{"formula": "NiV2Se6", "sg": "C2/m", "case": "As substituting for Se (site 2 of 3), 1 in 18", "xc": "rVV10", "average DOS within approximately ±0.4 eV of the Fermi level [states/eV per atom]": 0.458}
{"formula": "LaPt₄Zn", "sg": "Cmmm, No. 65", "case": "mercury on the zinc site (HgZn), 1 in 6", "xc": "OFR2", "average DOS within approximately ±0.4 eV of the Fermi level [states/eV per atom]": 0.426}
{"formula": "Ag₄Al₅Ni", "sg": "Pm, No. 6", "xc": "GGA-PBEsol", "average DOS within approximately ±0.4 eV of the Fermi level [states/eV per atom]": 0.277}
{"formula": "N₃Y₂Zr₂", "sg": "P1̄, No. 2", "case": "neutral nitrogen-site vacancy (VN) (next to 3 Y and 3 Zr), 35-atom cell", "xc": "LDA", "average DOS within approximately ±0.4 eV of the Fermi level [states/eV per atom]": 0.469}
{"formula": "Al₄Co₂Sc₃", "sg": "P6̄, No. 174", "case": "zinc on the aluminum site (ZnAl) (8-fold site), 1 in 12", "xc": "r²SCAN", "average DOS within approximately ±0.4 eV of the Fermi level [states/eV per atom]": 0.535, "spin polarization near E_F [%]": -7.85, "total magnetization of the cell [μ_B]": 1.619, "largest atomic spin magnetic moment [μ_B]": 0.756}
{"formula": "Fe₄LaO₁₂Sr₃", "sg": "Im3̄m, No. 229", "case": "neutral carbon interstitial (Cᵢ), 40-atom cell", "xc": "r2SCAN+rVV10", "average DOS within approximately ±0.4 eV of the Fermi level [states/eV per atom]": 0.248, "spin polarization near E_F [%]": -36.23, "largest atomic spin magnetic moment [μ_B]": 3.683}
{"formula": "MoNTa", "sg": "P4/nmm, No. 129", "case": "cadmium on the molybdenum site (CdMo), 1 in 8", "xc": "r²SCAN", "average DOS within approximately ±0.4 eV of the Fermi level [states/eV per atom]": 0.347}
{"formula": "Ba2Au4AgGa3", "sg": "P-4m2", "xc": "GGA-PBEsol", "average DOS within approximately ±0.4 eV of the Fermi level [states/eV per atom]": 0.485}
{"formula": "Se₁₀Sn₂Ti₂Zr", "sg": "C2/m, No. 12", "xc": "rVV10", "average DOS within approximately ±0.4 eV of the Fermi level [states/eV per atom]": 0.302}
{"formula": "MnFe2Si", "sg": "Fm-3m", "case": "Ag substituting for Mn, 1 in 8", "xc": "GGA-PBEsol", "average DOS within approximately ±0.4 eV of the Fermi level [states/eV per atom]": 0.838, "spin polarization near E_F [%]": 60.06, "total magnetization of the cell [μ_B]": 18.37, "largest atomic spin magnetic moment [μ_B]": 2.490}
{"formula": "Ga₂GeSn₃Y₄", "sg": "Cm, No. 8", "xc": "HSEsol", "average DOS within approximately ±0.4 eV of the Fermi level [states/eV per atom]": 0.405, "formation energy referenced to the Immm phases of Y₂GaGe₂ and Y₂GaSn₂ [meV atom⁻¹]": 18.46}
{"formula": "Y3Ag3Al8", "sg": "C2/m", "case": "Zn substituting for Al (5-fold site), 1 in 16", "xc": "optB88-vdW", "average DOS within approximately ±0.4 eV of the Fermi level [states/eV per atom]": 0.321}